Calculated properties

Cu1 Eu2 P2 Pd1 (P-6m2, #187) by DFT (PBEsol) → isotropic aggregate V_S 2.535 km s⁻¹, Debye temperature from elastic constants 313.7 K